Computed values

With r2SCAN+rVV10, we obtain for the etch step (*Ge)2(*GeH)Ge(OH) + HCl(g) → (*Ge)2(*GeH)GeCl + H2O(g) (HCl replacing OH) on Ge(100)-(2×1), with one OH and one H on each dimer, and every OH on the same side of the row (at the Ge that starts bonded to O at 1.80, Ge at 2.44, Ge at 2.45 and Ge at 2.52 Å, whose 1.80 Å bond breaks, 1.28 nm² cell) a d(Ge–Cl) of the new bond in the product of 2.20 Å.

Calculations on the etch step (*Si)2(*SiH)GeH + Cl2(g) → (*Si)2GeHCl + *SiHCl (Cl2 breaking the Ge-Si dimer bond) on 2×1-reconstructed Si0.5Ge0.5(100) surface, one H per dimer atom (initial Ge site coordination: 1 H at 1.54 Å + 3 Si at 2.40/2.41/2.44 Å, A_cell = 1.22 nm²) with r2SCAN+rVV10 (remark: one random arrangement of the alloy) yield a bond length of the newly formed Ge–Cl bond in the product state of 2.18 Å and a bond length of the newly formed Si–Cl bond in the product state of 2.06 Å.